Simulation summary

crystal  symmetry  case  theory  remark  average DOS within approximately ±0.2 eV of the Fermi level [states/eV per atom]
Y2VP2O2  No. 187  2.5 GPa  GGA-PBE  doubtful  0.340